Computed values

Crystal	Space group	Case	Functional	Remark	Result
Y$_{3}$In$_{4}$	R$\bar{3}$, no. 148	$\mathrm{B_{i}}^{0}$ center, 28-atom host supercell	DFT (PBEsol)	-	electronic DOS in a window of about ±0.4 eV centered on the Fermi energy 0.614 states/eV per atom
MgSc$_{3}$S	Pm$\bar{3}$m, no. 221	-	r2SCAN+rVV10	-	electronic DOS in a window of about ±0.4 eV centered on the Fermi energy 0.734 states/eV per atom
SnPt$_{3}$SSe$_{7}$	P3m1, no. 156	$\mathrm{O_{i}}^{0}$ center, 48-atom host supercell	HSE06+D3(BJ)	-	electronic DOS in a window of about ±0.4 eV centered on the Fermi energy 0.054 states/eV per atom
Zr$_{3}$Se$_{2}$Te$_{4}$	P$\bar{3}$m1, no. 164	$\mathrm{Va_{Zr}}^{0}$ center (next to 6 Te), 36-atom host supercell	HSE06+D3(BJ)	-	electronic DOS in a window of about ±0.4 eV centered on the Fermi energy 0.256 states/eV per atom
RhBiS$_{2}$	R$\bar{3}$m, no. 166	$\mathrm{Mn_{Rh}}$ center, with 25% manganese	DFT (r2SCAN)	-	electronic DOS in a window of about ±0.4 eV centered on the Fermi energy 0.249 states/eV per atom; spin polarization near the Fermi level 38.13 %; largest on-site spin moment 3.695 Bohr magnetons
In9Sn2Bi	P4/mmm	neutral In interstitial, 24-atom cell	MVS	-	electronic DOS in a window of about ±0.4 eV centered on the Fermi energy 0.451 states/eV per atom
ZrTaSe$_{2}$Te$_{2}$	P$\bar{3}$m1, no. 164	$\mathrm{Te_{i}}^{0}$ center, 24-atom host supercell	r2SCAN-L	-	electronic DOS in a window of about ±0.4 eV centered on the Fermi energy 0.425 states/eV per atom
Y$_{5}$Zn$_{2}$Bi	I4/mcm, no. 140	$\mathrm{In_{Zn}}$ center, on 1 of 8 sublattice sites	DFT (PBEsol)	-	electronic DOS in a window of about ±0.4 eV centered on the Fermi energy 0.964 states/eV per atom
HfTa4Nb2C7	C2/m	neutral C vacancy (next to 2 Hf, 1 Nb and 3 Ta), 28-atom cell	hybrid DFT (HSE06)	-	electronic DOS in a window of about ±0.4 eV centered on the Fermi energy 0.274 states/eV per atom
V3B2	P4/mbm	-	r2SCAN+SOC	-	electronic DOS in a window of about ±0.4 eV centered on the Fermi energy 0.368 states/eV per atom
RuB	P$\bar{6}$m2, no. 187	-	DFT (PBEsol)	-	electronic DOS in a window of about ±0.4 eV centered on the Fermi energy 0.300 states/eV per atom
TiZnIn2	P4/mmm	Au substituting for Zn, 1 in 8	DFT (r2SCAN)	-	electronic DOS in a window of about ±0.4 eV centered on the Fermi energy 0.358 states/eV per atom
Y2VIr3	R-3m	Ta substituting for V, 1 in 4	DFT (PBEsol)	-	electronic DOS in a window of about ±0.4 eV centered on the Fermi energy 0.583 states/eV per atom
Fe$_{2}$Pd$_{5}$	P$\bar{1}$, no. 2	$\mathrm{Mn_{Fe}}$ center, on 1 of 8 sublattice sites	hybrid DFT (HSE06)	doubtful: the cells may be in different spin or electronic states, so their differences needn't come from the stated change	electronic DOS in a window of about ±0.4 eV centered on the Fermi energy 0.350 states/eV per atom; spin polarization near the Fermi level -42.07 %; total magnetization of the cell 33.49 Bohr magnetons; largest on-site spin moment 4.420 Bohr magnetons
BaIrPdIn$_{2}$	P4/nmm, no. 129	$\mathrm{Ir_{i}}^{0}$ center, 30-atom host supercell	DFT (r2SCAN)	-	electronic DOS in a window of about ±0.4 eV centered on the Fermi energy 0.506 states/eV per atom
NbMo$_{4}$CuAl$_{2}$	Pm, no. 6	-	DFT (r2SCAN)	-	electronic DOS in a window of about ±0.4 eV centered on the Fermi energy 0.565 states/eV per atom
CaLaN$_{4}$	C2, no. 5	$\mathrm{H_{i}}^{0}$ center, 24-atom host supercell	r2SCAN-L	-	electronic DOS in a window of about ±0.4 eV centered on the Fermi energy 0.456 states/eV per atom
V$_{3}$Cr$_{5}$	Im$\bar{3}$m, no. 229	$\mathrm{Ni_{Cr}}$ center (next to 8 Cr), on 1 of 20 sublattice sites	DFT (LDA)	-	electronic DOS in a window of about ±0.4 eV centered on the Fermi energy 0.839 states/eV per atom
TaNbMo$_{2}$S$_{8}$	Pmm2, no. 25	-	r2SCAN+D3(BJ)	-	electronic DOS in a window of about ±0.4 eV centered on the Fermi energy 0.333 states/eV per atom
Ga$_{3}$AlN$_{2}$P$_{2}$	R3m, no. 160	$\mathrm{C_{N}}$ center (next to 4 Ga), with 25% carbon	DFT (r2SCAN)	-	electronic DOS in a window of about ±0.4 eV centered on the Fermi energy 0.144 states/eV per atom
Ba$_{2}$Au$_{4}$Sn$_{3}$Sb	C222, no. 21	$\mathrm{Ca_{Ba}}$ center, on 1 of 6 sublattice sites	DFT (PBEsol)	-	electronic DOS in a window of about ±0.4 eV centered on the Fermi energy 0.431 states/eV per atom
YRhAu2	P4/mmm	-	HSEsol	-	electronic DOS in a window of about ±0.4 eV centered on the Fermi energy 0.143 states/eV per atom
BaCaGa$_{2}$Si$_{2}$	P6$_{3}$/mmc, no. 194	$\mathrm{Va_{Si}}^{0}$ center, 36-atom host supercell	rev-vdW-DF2	-	electronic DOS in a window of about ±0.4 eV centered on the Fermi energy 0.432 states/eV per atom
Mo$_{4}$Al$_{3}$	I4/mmm, no. 139	-	hybrid DFT (HSE06)	-	electronic DOS in a window of about ±0.4 eV centered on the Fermi energy 0.371 states/eV per atom
Hf4AuGaN2	P-6m2	Al substituting for Ga, 1 in 4	DFT (r2SCAN)	-	electronic DOS in a window of about ±0.4 eV centered on the Fermi energy 0.337 states/eV per atom
Ba2CuO3	Immm	-	r2SCAN-L	doubtful: a missing or small moment may come from starting with too little spin, or none	electronic DOS in a window of about ±0.4 eV centered on the Fermi energy 0.129 states/eV per atom
CaZrIr2	P4/mmm	neutral Ca-on-Zr antisite, 32-atom cell	r2SCAN+SOC	-	electronic DOS in a window of about ±0.4 eV centered on the Fermi energy 0.355 states/eV per atom
BaLa2Pt	R-3m	neutral H interstitial, 28-atom cell	DFT (PBEsol)	-	electronic DOS in a window of about ±0.4 eV centered on the Fermi energy 1.311 states/eV per atom
Sc$_{2}$CrC$_{2}$	C2/m, no. 12	$\mathrm{Ti_{Sc}}$ center (4-fold site), on 1 of 12 sublattice sites	DFT (PBEsol)	-	electronic DOS in a window of about ±0.4 eV centered on the Fermi energy 0.600 states/eV per atom
Mg$_{4}$CuGa	C2/c, no. 15	$\mathrm{Cu_{Ga}}^{0}$ center, 24-atom host supercell	hybrid DFT (HSE06)	-	electronic DOS in a window of about ±0.4 eV centered on the Fermi energy 0.320 states/eV per atom
Ca3Mg2Ag	P4/mmm	neutral Mg-on-Ag antisite, 24-atom cell	optB88-vdW	-	electronic DOS in a window of about ±0.4 eV centered on the Fermi energy 0.785 states/eV per atom
Y$_{4}$Cu$_{2}$ZnGa	R$\bar{3}$m, no. 166	-	r2SCAN+SOC	-	electronic DOS in a window of about ±0.4 eV centered on the Fermi energy 0.705 states/eV per atom